Calculations on SrMgZnN2 (space group P-3m1) with DFT (r2SCAN) yield a G-modulus of 82 GPa and an E of 197 GPa.
With strained cells' stresses (r2SCAN), we obtain for monoclinic SrLa2C6 (space group No. 14) (temperature: 900, bands: hse06, carriers: electrons, doping: 19) a longitudinal elastic stiffness given to AMSET of 135 GPa.
With r2SCAN+U, we obtain for tetragonal ZnNiMnF6 (space group No. 102) a heat of formation of -2.62 eV/atom.
Calculations on trigonal Sc2Ge2SeS4 (space group No. 164) with DFT (r2SCAN) yield a volume per atom of 21.8 Å^3/atom.
Calculations on cubic Fe4Co4BeAl3Si4 (space group No. 215) with DFT (r2SCAN) yield a total magnetic moment per atom of 0.00 μB/atom.
Calculations on monoclinic HoNb3O6 (space group No. 8) (spin polarisation off) with DFT (r2SCAN) yield a density ρ of 7.02 g/cc.
With an independent-particle absorption spectrum (r2SCAN+rVV10, shifted to HSE06's gap), we obtain for LiMgGa2AlTe4 (space group P21/c) a computed offset of the absorption edge above E_g of 0.40 eV, a birefringence Δn at 589 nm of 0.104 and a n at 589 nm of 3.08.
With r2SCANh, we obtain for monoclinic Bi2Ti3O9 (space group No. 9) a heat of formation of -2.60 eV/atom.
Calculations on monoclinic NbTe3Br (space group No. 15) (temperature: 600, bands: hse06, carriers: electrons, doping: 19) with phonons at Γ and the response to a field (r2SCAN+rVV10) yield a low-frequency dielectric constant used as input to AMSET of 12.3 and an effective polar phonon energy of 10 meV.
Calculations on tetragonal CdIn2SnP4 (space group No. 121) with r2SCAN+rVV10 yield a density ρ of 4.79 g/cc, a decomposition energy ΔE_d (compound minus competing phases) of 0 meV per atom and a cohesive energy E_c of 3.29 eV/atom.
Calculations on cubic ScIr2In (space group No. 225) with DFT (r2SCAN) yield a volume per atom of 16.5 Å^3/atom.
With DFT (r2SCAN), we obtain for triclinic ordered Gd2W1.75Mo1.25O12 (space group No. 1) a density ρ of 4.03 g/cc, a decomposition energy ΔE_d (compound minus competing phases) of 31 meV per atom and a cohesive energy E_c of 6.46 eV/atom.